Computed values

Crystal & Space group & Theory & Remark & Result \\
\hline
Ga2IrO5 & C2/m & DFT-r2SCAN & the magnetic order is undecided & largest atom-resolved magnetic moment 0.18 μB; net magnetization 0.01 T; abs(P(E$_F$)) 1 %; energy change from FM to the most stable non-FM ordering 0.0 meV per magnetic atom \\
rhombohedral CrInMo$_2$O$_6$ & #146 & r2SCAN+U & - & ρ$_{calc}$ 6.49 g/cm³; decomposition energy ΔE$_d$ (compound minus competing phases) 35 meV per atom \\
tetragonal Al$_4$Fe$_4$Ge & #83 & DFT-r2SCAN & - & magnetic moment 0.0 μB per atom \\
triclinic AlO$_5$ScSi & #2 & the learned potential PET-MAD, at its own relaxed structure and not DFT's & - & equilibrium volume predicted by a machine-learned interatomic potential 10.36 Å³/atom; MLIP formation energy (MLIP-relaxed structures) -3.344 eV/atom; MLIP energy above competing phases (MLIP-relaxed structures) 61 meV per atom \\
rhombohedral Be$_2$N$_2$Zn & #166 & DFT-r2SCAN & - & magnetic moment 0.0 μB per atom \\
orthorhombic CaH$_6$Y$_2$ & #71 & DFT-r2SCAN & - & V/N 12 Å³/atom \\
Ge2S3F2 & C2221 & r2SCAN+rVV10 & - & ρ$_{calc}$ 2.96 g/cm³; decomposition energy ΔE$_d$ (compound minus competing phases) 34 meV per atom; E$_{coh}$ per atom 3.88 eV/atom \\
LaSmSiO5 & P212121 & DFT-r2SCAN & - & V/N 14 Å³/atom \\